{"compound": "Ga3As3H2", "system": "ultrathin sheet", "method": "GGA-PBE", "average electron effective mass [m0]": 0.10}
{"compound": "wurtzite cadmium(II) selenide", "system": "+1.2% isotropic strain within the (0001) plane", "method": "PBE+D3(BJ)", "average electron effective mass [m0]": 0.06, "lab value": "unstrained CdSe (wurtzite, P63mc): electron mass = 0.13 m_e (300 K)"}
{"compound": "ScSbSe2Te", "system": "ultrathin sheet", "method": "GGA-PBEsol", "average electron effective mass [m0]": 0.16}
{"compound": "Hg2Zn3S4Se", "space_group": "Imm2, no. 44", "system": "shear strain of +4.5% between the [100] and [010] directions", "method": "mBJ", "average electron effective mass [m0]": 0.21}
{"compound": "Zr2N2O", "space_group": "P1, no. 1", "system": "under uniaxial strain of -4.5% in the [001] direction", "method": "GGA-PBEsol", "remark": "doubtful", "average electron effective mass [m0]": 0.86}
{"compound": "perovskite barium metastannate", "method": "GGA-PBEsol", "average electron effective mass [m0]": 0.16, "lab value": "BaSnO3 (Pm-3m): electron mass = 0.4 m_e (film, 298 K, from thermopower versus carrier density, La-doped, thermopower modulation)"}
{"compound": "hafnium zirconate (HfZrO4)", "space_group": "Cmmm, no. 65", "method": "PW91", "remark": "doubtful", "average electron effective mass [m0]": 0.89}
{"compound": "AlB3N3P", "space_group": "Imm2, no. 44", "method": "rev-vdW-DF2", "average electron effective mass [m0]": 0.55}
{"compound": "stannic sulfide (SnS2)", "system": "ultrathin sheet, isotropic in-plane strain of +2%", "method": "PBE+D3", "average electron effective mass [m0]": 0.37}
{"compound": "B2AsSb", "space_group": "R3m", "system": "on the lattice of B2PSb", "method": "GGA-PBEsol", "average electron effective mass [m0]": 0.29}
{"compound": "Ba6SiGeO10", "space_group": "I-42m, no. 121", "system": "-1% isotropic strain within the (110) plane", "method": "r²SCAN", "remark": "doubtful", "average electron effective mass [m0]": 1.80}
{"compound": "BaGa2Si2O8", "space_group": "P-3, no. 147", "method": "GGA-PBEsol", "average electron effective mass [m0]": 0.46}